First-principles data

Within HISS, a vacancy of N next to a vacancy of Si in β-Si3N4 (P63/m) (on the N site with 3 Si neighbours at a mean 1.73 Å, net spin 2 μB at charge +1 and 1 μB at charge 0) is found to have a mass-weighted displacement ΔQ between the charge states (+1/0) of 1.41 amu^½ Å and a largest displacement of an atom between the charge states (+1/0) of 0.23 Å. Within DFT-HSE06, a vacant O site (Va_{O}) in ferroelectric orthorhombic hafnium oxide (O site with 4 Hf ligands, mean bond length 2.18 Å, net spin moment 1 μB when the charge is -1 and 0 μB when it is -2) is found to have a mass-weighted displacement ΔQ between the charge states (-1/-2) of 2.53 amu^½ Å and a largest displacement of an atom between the charge states (-1/-2) of 0.13 Å. Within DD-r²SCAN, C on Si's site next to a vacancy of Si in diamond cubic Si (Fd-3m) (net spin 1 μB at charge -1 and 0 μB at charge -2) (remark: the spin is unsure) is found to have a mass-weighted displacement ΔQ between the charge states (-1/-2) of 4.14 amu^½ Å and a largest displacement of an atom between the charge states (-1/-2) of 0.42 Å. Interstitial Ag in α-quartz SiO2 (P3221) (net spin 1 μB at charge +2 and 0 μB at charge +1) was studied in DD-r²SCAN, where its mass-weighted displacement ΔQ between the charge states (+2/+1) equals 2.81 amu^½ Å and its largest displacement of an atom between the charge states (+2/+1) equals 0.20 Å. Within HISS, a C interstitial (C_{i}) in 4H-silicon carbide (No. 186) (total magnetic moment 2 μB for q = 0 and 1 μB for q = -1, metastable configuration at q = 0) is found to have a mass-weighted displacement ΔQ between the charge states (0/-1) of 2.37 amu^½ Å and a largest displacement of an atom between the charge states (0/-1) of 0.37 Å.